Compound, Space group, Case, Theory, Lowest zone-center optical phonon frequency (negative if imaginary) [1/cm]
tetragonal LaNiPdAs2, I-4m2, (110) plane strained biaxially by +1%, HSE06 hybrid DFT, 36.16
orthorhombic Cl, Cmce, at p = 4 GPa, PET-OMAD-S+D3(BJ) (machine-learned potential), 38.68
CoPt8, I4/mmm, at 15 GPa, PET-OMat-S (machine-learned potential), 99.79
MoB, I41/amd, +2.25% shear strain between [110] and [001], DFT (PBEsol), 162.7